{"compound": "gas-phase abstraction Ru(dmpd)2 + OH → Ru(CH3C(CH2)CHC(CH2)CH2)(dmpd) + H2O", "system": "dmpd: 2,4-dimethylpentadienyl", "method": "r2SCAN-D4//ωB97X-D3(BJ)", "remark": "the same calculation in ωB97M-V missed its lab check on transition metals' reaction enthalpies", "ΔH_r(T = 298 K) [kJ mol⁻¹]": -94.3}
{"compound": "elementary step CH₂NH* + * → CH₂* + NH* on Ir(111)", "method": "harmonic transition-state theory on optB88-vdW//rev-vdW-DF2", "remark": "the same calculation in rev-vdW-DF2 missed its lab check on barriers", "200 °C forward rate constant, log10(k/s⁻¹)": -0.2, "300 °C forward rate constant, log10(k/s⁻¹)": 2.2, "400 °C forward rate constant, log10(k/s⁻¹)": 4.0, "log10 of the reverse reaction rate per site in s⁻¹ at unit coverages and 300 °C": 0.7, "reactive sticking coefficient at 300 °C (log10)": -0.8}
{"compound": "two-atom system of uncharged Rb and Y in free space", "system": "lowest electronic state found, classical scattering by the repulsive part of the potential, by centre-of-mass energy", "method": "scalar-relativistic PBE0", "remark": "not checked against measurements", "momentum-transfer cross section at 100 eV [Å²]": 5.21, "momentum-transfer cross section at 300 eV [Å²]": 3.11, "momentum-transfer cross section at 1000 eV [Å²]": 1.59, "momentum-transfer cross section at 3000 eV [Å²]": 0.830}
{"compound": "CH₂NH adsorbed on the Co (0001) facet", "method": "r2SCAN+rVV10//rev-vdW-DF2", "remark": "the same calculation in rev-vdW-DF2 missed its lab check", "adsorbate binding energy (negative = attractive) [eV]": -1.70, "ΔE_f (vs. CH₄(g), NH₃(g), H₂(g)) [eV]": 0.98}
{"compound": "amorphous multicomponent oxide with In, Ga and Zn cations in a mole ratio of 4:2:3", "system": "Ga atom (bonded to 5 O at 1.86 to 2.14 Å), defect-free, quenched sample 2", "method": "r²SCAN", "remark": "such values missed their lab check; a learned potential made the glass", "NQCC C_Q for Ga-71 [MHz]": 29.4, "EFG tensor asymmetry": 0.25}
{"compound": "near-interface oxygen vacancy in a-HfO₂/a-InGaZnO₄", "system": "6.7 Å into the amorphous InGaZnO4 from interface 2, total charge 0, reaction: the O vacancy + H2 → 2 H on its cations", "method": "r²SCAN", "remark": "one path at one site in one model; may include a change elsewhere in the stack; the products have a lower arrangement; not checked against measurements", "ΔE_FS vs. neutral site + H₂(g) [eV]": 0.32}
{"compound": "amorphous multicomponent oxide with In, Ga and Zn cations in a mole ratio of 1:1:2", "system": "In atom (bonded to 5 O; 3.68 Å from the defect) at interstitial H (charge -1; as H on metal; nearest metals Zn at 1.7 Å, In at 1.9 Å, Zn at 3.2 Å, Ga at 3.3 Å and Ga at 3.3 Å)", "method": "LAK on r2SCAN geometries", "remark": "such values missed their lab check, which had only other elements; a learned potential made the glass; usually not the lowest form at this charge", "nuclear quadrupole interaction constant C_Q(¹¹⁵In) [MHz]": -88}
{"compound": "(0001) surface of α (corundum, R-3c) Al2O3", "system": "with water at a chemical potential of -1.5 eV from a free molecule's energy at 0 K, lowest termination found", "method": "r2SCAN+rVV10", "remark": "not checked against measurements", "water coverage [H2O per nm²]": 5.1}